With HSE06 hybrid DFT, we obtain for the H_i–Cl_Se center in 2H-Se2W [P63/mmc] (2H polytype, at the measured lattice, charge -1, Cs symmetry, local vibrational mode: the 3rd highest of 3) a mode frequency (harmonic) of 837 cm^-1.
With rev-vdW-DF2, we obtain for the band of the antisymmetric Si-C stretch of CH3 bonded to Si (mixed with the Al-O stretch of OH bonded to two Al; rock of CH3 bonded to Si; 2 modes per cell) at the reacting site before the step O-SiMe3* + TiCl4 → O-TiCl3* + SiMe3Cl (earlier: SiMe3(NMe2) binds at O-H and loses NMe2 as HNMe2) on hydroxylated α-Al2O3(0001), with 15.3 bridging OH per nm² (1.4 nm² cell) (remark: such values missed their lab check in r2SCAN+rVV10) an intensity-weighted mean harmonic frequency of 648 cm^-1.
Calculations on the Be_i–In_Ga center in wurtzite GaN (charge +2, Cs symmetry, local vibrational mode: the 3rd highest of 5, in a phonon gap) with HSE06 at r2SCAN's lattice (remark: its lab check passed, but had no case like this) yield a mode frequency (harmonic) of 487 cm^-1.
Calculations on the band of the rock of CH3 bonded to Si (the 3rd highest in wavenumber of 3 such; one mode per cell) at the reacting site before the step O-SiMe3* + ZnEt2 → O-ZnEt* + SiMe3Et (earlier: SiMe3(NMe2) binds at O-H and loses NMe2 as HNMe2) on hydroxylated (101) face of α-cristobalite SiO2 with 4.9 OH nm⁻² present as single silanols (in-plane cell area of 1.6 nm²) with r2SCAN+rVV10 (remark: such values missed their lab check in r2SCAN+rVV10; less sure, as it couples to atoms that were held) yield a harmonic normal-mode frequency of 665 cm^-1 and a harmonic wavenumber after deuteration (H → D) of 501 cm^-1.
Calculations on the band of the umbrella of CH3 bonded to two Zn (mixed with the umbrella of CH3 bonded to Ga; one mode per cell) at the reacting site after the step AlMe2* → AlMe* + Me* (earlier: AlMe3 monomer dissociates at its bond to Me) on a-InGaZnO4, bare surface (in-plane cell area of 1.2 nm²) with GGA-PBEsol (remark: such values missed their lab check in r2SCAN+rVV10; one small patch, and a learned potential made the glass; the product may have lower forms) yield a harmonic normal-mode frequency of 1177 cm^-1.
With r2SCAN meta-GGA, we obtain for the V_Sb–Si_Sb center in zincblende GaSb (charge 0, C1 symmetry, local vibrational mode: the highest of 3) a mode frequency (harmonic) of 373 cm^-1, a harmonic frequency calculated in the 64-atom host supercell with one k-point of 378 cm^-1 and a harmonic frequency with the defect's ²⁸Si replaced by ³⁰Si of 363 cm^-1.
With r2SCAN+rVV10, we obtain for the band of the bend of OH bonded to two Hf (the 5th highest in wavenumber of 6 such; one mode per cell) on amorphous HfO2 with 6.7 OH per nm² (1.2 nm² cell) (remark: such values missed their lab check in r2SCAN+rVV10; one small patch, and a learned potential made the glass) a harmonic normal-mode frequency of 661 cm^-1 and a harmonic wavenumber after deuteration (H → D) of 510 cm^-1.
With r2SCAN meta-GGA, we obtain for the V_S–N_S center in 2H-MoS2 (2H polytype, at the measured lattice, charge -1, C3v symmetry, local vibrational mode: the highest of 2, 2-fold degenerate) a mode frequency (harmonic) of 657 cm^-1, an ω_harm (reduced displacement set for functional comparison) of 661 cm^-1 and a localised-mode wavenumber in the harmonic approximation for ¹⁵N rather than ¹⁴N on the defect's N site of 637 cm^-1.
Calculations on the band of the C-H stretch of CH3 bonded to C (the higher in wavenumber of 2 such; one mode per cell) at the reacting site after the step ZnEt2 → ZnEt* + Et* on (2×2)-O/Ru(0001), 0.25 ML in hcp hollow sites (in-plane cell area of 1.0 nm²) with r2SCAN+rVV10 (remark: such values missed their lab check in r2SCAN+rVV10; the product may have lower forms) yield a harmonic normal-mode frequency of 3010 cm^-1, an anharmonic wavenumber ν̃_anh (Morse approximation) of 2878 cm^-1 and a harmonic wavenumber after deuteration (H → D) of 2194 cm^-1.
With HSE06 hybrid DFT, we obtain for C on S's site in 2H-WS2 [P63/mmc] (2H polytype, at the measured lattice, charge -1, C3v symmetry, local vibrational mode: the highest of 2, 2-fold degenerate) a mode frequency (harmonic) of 637 cm^-1.
With GGA-PBEsol, we obtain for the band of the C-H stretch of CH bonded to two C and Ru (5 modes per cell) at the reacting site after the step RuCp2 → Ru(C5H5)* + C5H5* on adsorbate-free Ta(110) (in-plane cell area of 1.2 nm²) (remark: such values missed their lab check in r2SCAN+rVV10; the product may have lower forms) an intensity-weighted mean harmonic frequency of 3159 cm^-1.
With HSE06 at r2SCAN's lattice, we obtain for the H_i defect in zincblende SZn [F-43m] (charge +1, C3v symmetry, local vibrational mode: the 2nd highest of 4 found about its light atoms, a bend or wag of H across its bond to S, 2-fold degenerate) a harmonic frequency calculated in the 64-atom host supercell with one k-point of 405 cm^-1.
Calculations on the band of the symmetric Si-H stretch of SiH3 bonded to Ge (one mode per cell) at the reacting site after the step SiH4(g) → SiH3* + H* (at the two atoms of one dimer (bare Ge and bare Ge)) on otherwise Cl-covered Ge(001)-2×1 (2.6 nm² cell) with rev-vdW-DF2 (remark: the product may have lower forms) yield a harmonic normal-mode frequency of 2155 cm^-1.
With r2SCAN+rVV10, we obtain for the band of the Ga-O stretch of OH bonded to Ga (4 modes per cell) at the reacting site after the step O-H* + MoO2Cl2 → O-MoO2Cl* + HCl on OH/H-terminated GaAs(110) (one OH on each surface Ga, one H on each surface As) (in-plane cell area of 1.4 nm²) (remark: the product may have lower forms) an intensity-weighted mean harmonic frequency of 634 cm^-1 and a harmonic wavenumber after deuteration (H → D) of 623 cm^-1.
Calculations on the band of the Hf-P stretch of P bonded to Hf and three In (mixed with the symmetric Hf-Cl stretch of Cl bonded to Hf and In; motion of the slab's own bonds; one mode per cell) at the reacting site after the step HfCl4 → HfCl3* + Cl* on bare InP(110) (1.5 nm² cell) with rev-vdW-DF2 (remark: the product may have lower forms) yield a harmonic normal-mode frequency of 355 cm^-1.
Calculations on the band of the Ge-Si stretch of SiH bonded to two Cl and Ge (one mode per cell) at the reacting site after the step SiH2Cl2(g) → SiHCl2* + H* (at two bonded surface atoms (bare Ge and bare Ge)) on otherwise H-covered Si(110) (1.3 nm² cell) with r2SCAN+rVV10 (remark: the product may have lower forms) yield a harmonic normal-mode frequency of 331 cm^-1 and a harmonic wavenumber after deuteration (H → D) of 319 cm^-1.
Calculations on a loss peak (mostly the antisymmetric N-H stretch of weakly hydrogen-bonded NH2 bonded to Si) in the infrared difference spectrum (after less before, reacting groups only, field normal to the surface, 20 cm-1 line width) of the step N-H* + Ru(EtCp)(dmpd) → N-Ru(EtCp)* + Hdmpd (dmpd = 2,4-dimethylpentadienyl) on β-Si3N4(0001) covered with NH2 (6.0 nm⁻²) and NH (6.0 nm⁻²) (in-plane cell area of 1.5 nm²) with r2SCAN+rVV10 (remark: such values missed their lab check in r2SCAN+rVV10; the product may have lower forms) yield a harmonic normal-mode frequency of 3605 cm^-1.
With rev-vdW-DF2, we obtain for the band of the torsion of OH bonded to Ti (mixed with the bend of OH bonded to Ti; the higher in wavenumber of 2 such; one mode per cell) on anatase TiO2(001) with a terminal OH density of 4.7 nm⁻² (in-plane cell area of 1.3 nm²) (remark: such values missed their lab check in r2SCAN+rVV10; the real surface's full reconstruction is left out) a harmonic normal-mode frequency of 1017 cm^-1.
With r2SCAN+rVV10, we obtain for a gain peak (mostly the symmetric stretch of H bonded to B and Si) in the infrared difference spectrum (after less before, reacting groups only, field normal to the surface, 20 cm-1 line width) of the step B2H6(g) → BH3* + BH3(g) (at the two atoms of one dimer (bare Si and bare Si)) on Si0.25Ge0.75(001)(2×1) with chemisorbed H on all spectator sites (in-plane cell area of 2.5 nm²) (remark: the product may have lower forms) a harmonic normal-mode frequency of 1715 cm^-1.
With r2SCAN meta-GGA, we obtain for the Si_Ge–Si_Ge center in α-quartz GeO2 [P3121] (charge 0, C1 symmetry, local vibrational mode: the 12th highest of 16, in a phonon gap) (remark: its lab check passed, but had no case like this) a mode frequency (harmonic) of 417 cm^-1 and a mode wavenumber in the harmonic approximation when both Si atoms in the defect are ³⁰Si rather than ²⁸Si of 414 cm^-1.
Calculations on N on O's site next to W on In's site in bixbyite In2O3 [Ia-3] (charge +2, C1 symmetry, local vibrational mode: the 5th highest of 6, in a phonon gap) with r2SCAN meta-GGA (remark: its lab check passed, but had no case like this) yield a mode frequency (harmonic) of 276 cm^-1 and a localised-mode wavenumber in the harmonic approximation for ¹⁵N rather than ¹⁴N on the defect's N site of 274 cm^-1.
With GGA-PBEsol, we obtain for the V_B–N_B center in h-BN (at the measured lattice, charge 0, Cs symmetry, local vibrational mode: the only one, mainly a stretch of N-N) (remark: may lie within the host's longitudinal optical band) a mode frequency (harmonic) of 1565 cm^-1.
Calculations on the F_O–Be_Ga center in monoclinic Ga2O3 (charge 0, at a 4-fold site of Ga and a 3-fold site of O, Cs symmetry, local vibrational mode: the highest of 2) with RPBE at r2SCAN's lattice (remark: its lab check passed, but had no case like this) yield a mode frequency (harmonic) of 889 cm^-1.
With r2SCAN meta-GGA, we obtain for the O_F–Na_Ca center in fluorite CaF2 (charge +2, Cs symmetry, local vibrational mode: the highest of 2, mainly a stretch of F-O) (remark: the structure may be metastable in r2SCAN; the structure changed as it relaxed) a mode frequency (harmonic) of 899 cm^-1, a harmonic frequency calculated in the 72-atom host supercell with one k-point of 904 cm^-1 and a harmonic wavenumber after ¹⁶O → ¹⁸O isotopic substitution of the defect's oxygen of 871 cm^-1.
Calculations on the band of the Si-Cl stretch of Cl bonded to Mo and Si (mixed with the Mo-Si stretch of Si bonded to three Cl and Mo; one mode per cell) at the reacting site after the step SiCl4 → SiCl3* + Cl* on bare Mo(110) (1.1 nm² cell) with GGA-PBEsol (remark: such values missed their lab check in r2SCAN+rVV10; the product may have lower forms) yield a harmonic normal-mode frequency of 380 cm^-1.
With GGA-PBEsol, we obtain for the band of the Si-O stretch of O bonded to Si and two Zr (mixed with the skeletal bend at Si bonded to three C and O; one mode per cell) at the reacting site after the step O-H* + SiMe3(NMe2) → O-SiMe3* + HNMe2 on hydroxylated monoclinic ZrO2(001), with 7.5 bridging OH per nm² (1.1 nm² cell) (remark: such values missed their lab check in r2SCAN+rVV10; the product may have lower forms) a harmonic normal-mode frequency of 856 cm^-1.
Calculations on the V_Y–N_O center in cubic O3Y2 [Ia-3] (charge +2, C1 symmetry, local vibrational mode: the 2nd highest of 3, an asymmetric O-N-O stretch) with RPBE at r2SCAN's lattice (remark: its lab check passed, but had no case like this) yield a mode frequency (harmonic) of 1175 cm^-1.
With PBEsol at r2SCAN's lattice, we obtain for the V_N–B_Al center in wurtzite AlN (charge +1, Cs symmetry, local vibrational mode: the 2nd highest of 2) (remark: may lie within the host's longitudinal optical band) a mode frequency (harmonic) of 961 cm^-1.
With r2SCAN+rVV10, we obtain for the band of the C-C stretch of CH3 bonded to C (mixed with the wag of CH2 bonded to C and Ru; rock of CH2 bonded to C and Ru; the higher in wavenumber of 2 such; one mode per cell) at the reacting site after the step Ru(dmbd)(CO)3 → Ru(dmbd)(CO)2* + CO* (dmbd = 2,3-dimethylbutadiene) on bare Al(111) (1.1 nm² cell) (remark: such values missed their lab check in r2SCAN+rVV10; the product may have lower forms) a harmonic normal-mode frequency of 914 cm^-1.
With RPBE at r2SCAN's lattice, we obtain for the V_O–Al_Si center in sinoite (N2OSi2) (charge -1, C1 symmetry, local vibrational mode: the 2nd highest of 2, mostly of atoms other than the defect's Al, in a phonon gap) (remark: its lab check passed, but had no case like this) a mode frequency (harmonic) of 839 cm^-1.
Calculations on the P_Si–Be_Si center in 4H-CSi [P63mc] (4H polytype, charge 0, C1 symmetry, local vibrational mode: the highest of 3, mostly of atoms other than the defect's P and Be, in a phonon gap) with r2SCAN meta-GGA (remark: its lab check passed, but had no case like this) yield a mode frequency (harmonic) of 720 cm^-1.
Calculations on the band of the C-O stretch of O bonded to C and two W (the lower in wavenumber of 2 such; one mode per cell) at the reacting site after the step Mo(CO)6 → Mo(CO)5* + CO* on adsorbate-free W(110) (in-plane cell area of 1.1 nm²) with rev-vdW-DF2 (remark: such values missed their lab check in r2SCAN+rVV10; the product may have lower forms) yield a harmonic normal-mode frequency of 961 cm^-1.